Calculated properties

formula & case & method & remark & lower limit of log10 r$_{uptake}$(Pt(111)) − log10 r$_{uptake}$(Si$_3$N$_4$) at 350 °C & orders of magnitude by which uptake on Pt(111) is faster than on Si$_3$N$_4$ at 350 °C, upper limit \\
\hline
bare Pt(111) versus amorphous Si$_3$N$_4$ with surface densities of 4.3 nm⁻² NH$_2$ and 4.3 nm⁻² NH & initial uptake of tris(acetylacetonato)ruthenium with no inhibitor, precursor at 10 Pa & transition-state theory on optB88-vdW//r2SCAN+rVV10 (no better than guessing on published processes) & r2SCAN+rVV10 missed its lab check on sticking probabilities; first steps on ideal surfaces, not a film's selectivity; one patch of a glass that a learned potential made; the limits are for a further step that takes 1 s or no time; the slab has a lower form; this approach missed its lab check on selectivity; uptake on Pt(111) may be too high & 8.5 & 9.6 \\